First-principles data

rutile stannic oxide, point defect Pt_Sn, total magnetization (μB): 1 for q = +1, 0 for q = 0
functional: HSE06
generalized coordinate change ΔQ, charge states +1/0: 1.21 amu^½ Å
ΔR_max between charge states +1 and 0: 0.07 Å

BN in F-43m, Ti on B's site, in its lowest form at each charge
functional: HSE06
remark: not checked against measurements
isotropic elastic dipole in charge state 0 (positive for lattice expansion): 30.5 eV

N at the O site near the Al0.25Ga0.75N(0001) interface with Al2O3 on top, a-Al2O3/Al0.25Ga0.75N(000-1) N-face, interface 2, 4.5 Å into the a-Al2O3, site bonded to 3 Al
functional: HSE06
remark: one site in one model; this method missed its lab check
thermodynamic charge-state transition energy (0/-1) measured from the valence band top of amorphous Al2O3: 2.55 eV
depth of the (0/-1) defect level below the conduction band edge of amorphous Al2O3: 2.88 eV

polar orthorhombic (Pca21) Hf0.5Zr0.5O2 with Ba on 3.12% of the cation sites and compensating vacancies on 1.56% of the O sites, (001) film at +1% biaxial strain, one quasi-random Zr16Hf15BaO63 cell, uniform polarization reversal with the polar and spacer layers swapping roles
functional: r²SCAN+rVV10
remark: this method missed its lab check; real films switch at far lower fields
homogeneous-switching coercive field from the path's steepest slope, forward: 15.2 MV/cm
theoretical intrinsic coercivity from the steepest slope of the polarization-reversal path, backward: 8.1 MV/cm

α-Al2O3 in R-3c, Hf on Al's site next to a vacancy of Al, charge -2
functional: r2SCAN
q_Bader(O) for one atom 2.7 Å from the defect center (lower of 2 distinct values at this distance): -1.67 e
Bader charge on a single O atom at 2.7 Å from the defect centre, the higher of 2 distinct values there: -1.58 e
atoms-in-molecules (AIM) charge of one oxygen atom 3.0 Å from the defect's center: -1.45 e
atoms-in-molecules (AIM) charge of one oxygen atom 3.2 Å from the defect's center: -1.64 e
atoms-in-molecules (AIM) charge of one oxygen atom 3.5 Å from the defect's center: -1.64 e
atoms-in-molecules (AIM) charge of one aluminum atom 3.9 Å from the defect's center: 2.51 e

rhodium aluminide in Pm-3m, vacancy-mediated Ag diffusion, substitutional on the Al site, paired with V_Al
functional: r2SCAN
remark: this method missed its lab check
E_a for diffusion at constant c_v: 2.70 eV

amorphous In-Ga-Zn oxide (In:Ga:Zn = 2:3:1), Ga atom (bonded to 4 O at 1.81 to 1.87 Å) (the lower in coupling of 2 such), defect-free, quenched sample 4
functional: r2SCAN
remark: such values missed their lab check; a learned potential made the glass
⁷¹Ga C_Q: -16.0 MHz
quadrupolar asymmetry: 0.59

the aqueous equilibrium [MoO2(C2O4)(OH)(H2O)]⁻ + C2H2O4 ⇌ [MoO2(C2H2O4)(C2O4)(OH)]⁻ + H2O, ligand, in any protonation state: oxalate
functional: DLPNO-CCSD(T)/CBS//B3LYP-D4 plus ωB97M-V/SMD solvation with no outer waters
remark: not checked against measurements, and ωB97M-V/SMD's mean absolute error on binding constants is 9.3 log units
log K at 25 °C: -1.4

uncovered (110) face of tantalum, surface Ta atom (bonded to 10 Ta, and to 2 C of the adsorbate; 0.1 Å above the adsorbate-free surface's top heavy atom) beside reacted GaMe3 (split into CH3Ga (on Ta) and 2 × CH3 (on Ta)), adsorption density 0.81 nm⁻²
functional: r²SCAN ΔSCF on r²SCAN+rVV10 geometries
remark: its lab check passed, but had no case like this; other products may be lower
Ta 4f7/2 core-level binding energy relative to E_F (calibrated against one experimental peak): 22.13 eV
Ta 4f7/2 core-level shift with respect to the substrate line: 0.57 eV
initial-state contribution to the Ta 4f7/2 core-level shift relative to the substrate peak: 0.64 eV
final-state component of the Ta 4f7/2 CLS (referenced to the substrate line): -0.07 eV

boron arsenide in F-43m, B-site Fe in the core of the 90° B-core Shockley partial, Burgers vector 1/6⟨112⟩, line along ⟨110⟩, glide plane (111), core structure: glide set, with the double-period reconstruction, one defect per 13.5 Å of line
functional: HSE06 on r²SCAN geometries
remark: the same calculation in r2SCAN missed its lab check in Si
defect–dislocation binding energy at midgap E_F, q = 0 at the core and q = -1 in the bulk, positive for attraction: 1.27 eV
E_b to the dislocation (q = +1, E_b > 0 attractive): 2.31 eV
E_b to the dislocation (q = 0, E_b > 0 attractive): 1.61 eV

diamond cubic silicon in Fd-3m, Sn_Si–Au_Si pair, charge +1, spin 1, about C3v symmetry, nucleus: Au with 3 Si at 2.42 Å and 1 Sn at 2.70 Å, part of the defect and with the most spin
functional: DD-PBE0 on HSE06 geometries
remark: the ground state is unsure
net spin within the atom's Voronoi cell: 0.290 electrons

Nb4N3 in I4/mmm, vacancy-mediated Ta diffusion, substitutional on the Nb site, paired with V_Nb
functional: r2SCAN
remark: not checked against measurements
impurity–vacancy binding energy (positive if attractive): 0.07 eV

tantalum trialuminide in I4/mmm, D0₂₂ structure, isotropic pressure of 4 GPa
functional: RPBE
length of lattice vector a: 3.844 Å
c lattice constant: 8.523 Å

In on Si's site with added H near the interface of HfO2 on Si(001), 3.0 Å into the Si from interface 1, the upper (001) face of Si against HfO2
functional: r2SCAN
remark: one site in one model; its depth differs with its charge; not checked against measurements
E_bind of H (isolated-atom reference, positive = stable against loss of the atom), same charge +1 with and without the atom: 2.08 eV
E_bind of H (isolated-atom reference, positive = stable against loss of the atom), same charge 0 with and without the atom: 3.09 eV
E_bind (isolated H atom reference, E_F = E_VBM(Si), > 0 if bound): 3.09 eV
BE relative to gas-phase atomic H (E_F = (E_C + E_V)/2 of Si, positive = favorable binding): 2.93 eV
binding energy E_b with respect to a free H atom (E_F at the Si CBM, E_b > 0 if bound): 2.55 eV

amorphous GaF3, ligand transfer F* + SiHCl(CH3)2 → Cl* + SiHF(CH3)2, which hands Cl to a top Ga atom (originally bonded to 5 F), 1.39 nm² surface cell
functional: RPBE//r²SCAN+rVV10
remark: not checked against measurements; one site of one small amorphous model
energy of the most stable bound configuration located relative to reactants at infinite separation: -0.51 eV
ΔE (most strongly bound state found → separated products): -0.15 eV

MgZnO2 (Pmc2₁) with Mo replacing 3.12% of the Zn atoms, a dopant density of 6.6×10²⁰ cm⁻³, ordered alloy, periodic array of neutral dopants, at the undoped r2SCAN lattice, site symmetry 1, no spin-orbit coupling
functional: r2SCAN
remark: not checked against measurements; another form is close in energy, and other methods may prefer it
calculated average majority-spin in-gap impurity band energy relative to the VBM: 1.67 eV
calculated bottom of the majority-spin impurity band in the band gap, measured from the valence band maximum: 1.56 eV
calculated highest energy of the dopant-induced gap band in the majority spin channel with respect to the VBM: 1.77 eV
electron filling of the in-gap majority-spin dopant band: 100 %
dopant (Mo) contribution to the spin-majority defect band in the gap: 77 %
combined contribution of the sites adjacent to the Mo dopant to the spin-majority defect band in the gap: 16 %

β-Si3N4(0001) with NH2 at 6.0 × 10¹⁴ cm⁻² and NH at 6.0 × 10¹⁴ cm⁻², reaction N-SiH(NMe2)2* + N → N-SiH(NMe2)(NMeCH2)* + NH (hydrogen abstraction by a radical; following N-H* + SiH(NMe2)3 → N-SiH(NMe2)2* + HNMe2; the grafted Si is bonded to one NH of the surface), 1.50 nm² supercell
functional: rev-vdW-DF2//r²SCAN+rVV10
remark: not checked against measurements
ΔE‡ relative to the adsorbed reactants: 0.41 eV
relative energy of the TS (separated reactants = 0): 0.15 eV
reverse barrier from the adsorbed products: 0.20 eV
overall barrier height including desorption, max(E_j − E_i) over all states i and later states j: 0.59 eV

single W adatom at a densely packed step edge of Pt(100)
functional: transition-state theory on RPBE with r²SCAN+rVV10's prefactor
remark: the same calculation in r2SCAN+rVV10 missed its lab check on barriers; the adatom is metastable, as it's lower once it enters or rearranges the surface; the prefactor is assumed, and may be tenfold off
edge-diffusion jump rate per path along the base of the step at 25 °C: 9.3e-07 s⁻¹
edge-diffusion jump rate per path along the base of the step at 100 °C: 0.0050 s⁻¹
edge-diffusion jump rate per path along the base of the step at 250 °C: 90 s⁻¹
edge-diffusion jump rate per path along the base of the step at 400 °C: 20000 s⁻¹

hydrogen-terminated germanium (110) with one Ge-H bond per top-layer atom, etch step (*Ge)(*GeH)2Ge(OH) + H2O(g) + H2O(g) → (*GeH)2Ge(OH)2 + *GeH + H2O(g) (H2O breaking the Ge-Ge back bond, with a second H2O as the proton's relay), 1.36 nm² surface cell
functional: HSE06-D3(BJ)//r²SCAN+rVV10
remark: its k-points omit Γ, so the gap may be too wide
calculated electronic gap of the starting thin slab model, counting surface states: 2.47 eV
slab HOMO energy vs. vacuum before the reaction step: -5.30 eV
slab LUMO energy vs. vacuum before the reaction step: -2.83 eV
calculated post-step slab gap (thin slab, incl. surface states, free of gaseous products): 2.49 eV
E_HOMO of the reacted slab (E_vac = 0, any gas product removed): -5.44 eV
lowest unoccupied energy level of the slab relative to vacuum after the reaction step and removal of any gaseous product: -2.94 eV

amorphous SiO2 surface model (OH coverage = 4.1 nm⁻²), band of the O-H stretch of OH bonded to Si (2 modes per cell) at the reacting site before the step O-H* + SiMe3(OMe) → O-SiMe2(OMe)* + CH4, cell area 1.5 nm²
functional: r²SCAN+rVV10
remark: such values missed their lab check in r2SCAN+rVV10; one small patch, and a learned potential made the glass
intensity-weighted mean harmonic frequency: 3847 1/cm
band position with Morse anharmonic correction: 3662 1/cm
harmonic band position after H → D exchange: 2801 1/cm

hydroxylated m-ZrO2(-111) at a bridging OH coverage of 4.5 nm⁻², surface Zr atom (bonded to 6 O, and to N of the adsorbate; 1.5 Å below the adsorbate-free surface's top heavy atom; one of 2 alike) beside intact adsorbed Sn(NMe2)4, adsorption density 0.75 nm⁻²
functional: PBEsol ΔSCF on r²SCAN+rVV10 geometries
remark: its lab check passed, but had no case like this; a bond of the surface opens; less sure, as electrons probably drifted into a level that the hole pulls down; less sure for a transition metal in a compound
Zr 3d5/2 core-level shift with respect to the substrate line: -0.09 eV

an O vacancy with added F near the interface of Al2O3 on As-terminated In0.5Ga0.5As(001), 5.2 Å into the amorphous Al2O3 from interface 1, the upper As-terminated (001) face of In0.5Ga0.5As against Al2O3
functional: HSE06
remark: one site in one model; a lower structure may be missing; not checked against measurements
binding energy of F relative to an interstitial F 4.9 Å into the amorphous Al2O3, E_F at the valence-band maximum of In0.5Ga0.5As (positive = bound): 1.68 eV
fluorine binding energy relative to the interstitial 4.9 Å inside amorphous Al2O3, with the Fermi level at the middle of the In0.5Ga0.5As band gap (positive if bound): 1.68 eV
fluorine binding energy relative to the interstitial 4.9 Å inside amorphous Al2O3, with the Fermi level at the In0.5Ga0.5As conduction band minimum (positive if bound): 1.68 eV

bare Co(0001), surface Co atom (bonded to H and 9 Co; level with the adsorbate-free surface's top heavy atom; one of 3 alike) beside reacted HI (split into I (on Co) and H (on Co)), coverage 1.19 per nm²
functional: PBEsol ΔSCF on r²SCAN+rVV10 geometries
remark: its lab check passed, but had no case like this; other products may be lower; about the mean of a spin-split line
Co 2p3/2 core-level shift with respect to the substrate line: -0.16 eV

monoclinic gallia, Li_Ga–Ca_Ga pair, charge -1, on the Ga site with 4 O at 1.84 to 1.87 Å and the Ga site with 6 O at 1.94 to 2.07 Å, atom: O with 1 O at 1.50 Å, 1 Li at 1.92 Å, 1 Ga at 2.01 Å and 1 Ca at 2.36 Å, 1.9 Å from the defect
functional: r2SCAN
ground-state Bader charge of O: -0.73 e
shift in the QTAIM atomic charge of O from its value in the defect-free crystal: 0.57 e

rhombohedral lanthanum aluminum oxide, H_i–Sr_La pair, lowest-energy configuration for each charge state
functional: DD-r²SCAN
remark: rough, as the host's stress is far from linear; depends on the cell's size; not checked against measurements
algebraically smallest eigenvalue of P_ij, the elastic dipole tensor, in the 0 charge state (positive if the crystal expands): -5.3 eV
intermediate eigenvalue of the elastic dipole tensor in charge state 0 (positive for lattice expansion): 2.4 eV
maximum eigenvalue of the elastic dipole tensor P_ij for q = 0 (positive = expansive): 14.9 eV

a single Ta adatom on Al(111) under 1.5% of biaxial tension
functional: r²SCAN+rVV10
remark: the adatom is metastable, as it's lower once it enters or rearranges the surface
shortest adatom–Al bond length at the global-minimum site: 2.53 Å
perpendicular height over the clean surface's highest atom, in the most favorable site: 1.78 Å
Bader charge at the preferred adsorption site: -1.44 e
adatom local spin magnetic moment, magnitude, by Hirshfeld analysis at the energetically most favourable site: 0.93 μB

pristine (-111) facet of m-HfO2, one impact of a neutral 25 eV Br atom, perpendicular incidence, aimed 0.1 Å off the highest Hf atom, path 1.69 Å from O (at the top) and 0.10 Å from Hf (0.9 Å below the top), substrate at 0 K, depths from the host's highest atom, positive downward, negative above
functional: r²SCAN molecular dynamics
remark: the total energy wasn't well conserved; one trajectory, not a mean
ΔE_pot at 53.3 fs: 3.56 eV
ΔE_pot at 72.8 fs: 6.04 eV
ΔE_pot at 92.2 fs: 10.68 eV
ΔE_pot at 113.1 fs: 14.16 eV
ΔE_pot at 134.4 fs: 14.25 eV
ΔE_pot at 174.4 fs: 14.86 eV

SiH2I2* → SiHI2* + H* on NiSi(111) (Ni/Si-terminated) with 1.3 nm⁻² of preadsorbed N,N'-diisopropylacetamidinate, 1.54 nm² cell, iPr-amd: N,N'-diisopropylacetamidinate
functional: optB88-vdW//rev-vdW-DF2
remark: the same calculation in rev-vdW-DF2 missed its lab check on clean surfaces' barriers; any barrier to entering the layer is left out
apparent activation barrier, referenced to the gas-phase reactant: -0.57 eV

CHCHCHCHCHCO adsorbed on Rh(100)
functional: rev-vdW-DF2
adsorbate net charge from Bader charge analysis: -0.86 e
work function change upon adsorption at one adsorbate per 1.16 nm²: -0.64 eV
largest harmonic frequency of the adsorbed species: 3036 1/cm

TaN(001)/a-HfO2/TaN(001) (+4.8 O/nm²), O atom (bonded to 1 Si at 1.64 Å and 2 Hf at 2.08 to 2.20 Å; bonded to the added Si; 4.3 Å into the amorphous HfO2 from the electrode's outer plane) at Si on Hf's site (3.0 Å into the amorphous HfO2 from the electrode's outer plane) in a stack
functional: r2SCAN
remark: one small model of the interface; the stack has a lower, rebuilt form; includes a wider rearrangement of the stack
ground-state Bader charge of O: -1.53 e
change in the atom's electron count on creating its core hole, for bands within about 1 eV of the Fermi level: 0.00

niobium metal in Im-3m, vacancy-mediated Hf diffusion, substitutional on the Nb site, paired with V_Nb
functional: RPBE on r²SCAN geometries
remark: the same calculation in r2SCAN missed its lab check on differences between solutes
activation energy of diffusion with equilibrium vacancies: 2.88 eV
E_a for diffusion at constant c_v: 0.27 eV

nickel monoaluminide in Pm-3m, under uniaxial tension along [210], all other stress components relaxed
functional: r2SCAN
remark: past the first instability in r2SCAN
tensile stress (true) at 45% extension: 25.2 GPa